Simulation summary

| Crystal | Space group | Theory | Remark | Result |
|---|---|---|---|---|
| FeGa2F9 | P-3m1 | r²SCAN+U | - | in-plane electron effective mass m*ab 46 m0 |
| SiSe2 (silicon(IV) selenide) | I-42d | r²SCAN+SOC | - | spin splitting of the valence band 24 meV; linear-in-k valence-band spin-splitting parameter 0.33 eV Å; conduction-band spin splitting Δc 6 meV |
| KYb(SO4)2 | P-1 | r²SCAN shifted to the HSE06 gap | - | n (λ = 589 nm, E at 17° to b) 1.60; principal index of refraction at λ = 589 nm with vibration direction 38° from c 1.63; refractive index for 589 nm light polarised at an angle of 32° to the a-axis 1.65 |
| AcCoIO6 | P312 | r2SCAN meta-GGA | - | mean atomic volume 14.2 Å3/atom |
| Cs2BaCl4 | Pbam | r²SCAN+rVV10 | - | avg. Bader charge (Cs) 0.86 e; avg. Bader charge (Ba) 1.61 e; avg. Bader charge (Cl) -0.83 e |
| Ti8BiSb2 | C2/m | r2SCAN meta-GGA | - | relative change in magnetic moment per unit volumetric strain, (dM/M)/(dV/V) 2.72; bulk modulus (K) 100 GPa |
| Mg3Ir8B6 | Fmmm | r2SCAN meta-GGA | - | electronic density of states N(EF) with SO coupling 0.17 per eV per atom; cohesive energy Ec including the spin-orbit interaction 5.93 eV per atom |
| LaCuZn | Pnma | r2SCAN meta-GGA | - | mean Bader basin volume V_Bader of La 23.3 Å3; mean Bader basin volume V_Bader of Cu 19.7 Å3; mean Bader basin volume V_Bader of Zn 19.5 Å3 |
| La4RhAu3 | Pmm2 | r2SCAN meta-GGA | - | electric field gradient Vzz at Rh 10.7 ×10²¹ V/m²; asymmetry parameter of the electric field gradient at Rh 0.82 |
| RbLiTb2S4 | Cmcm | HSE06 hybrid DFT | 4f levels left out | computed band gap 2.80 eV |
| CaYCuAu | Amm2 | r2SCAN meta-GGA | - | mean atomic volume 23.4 Å3/atom |
| Fr2CuMnCl6 | I4/mmm | HSE06 hybrid DFT | - | maximum absolute site-projected moment within Mn spheres 4.34 μB; maximum absolute site-projected moment within Cu spheres 0.60 μB |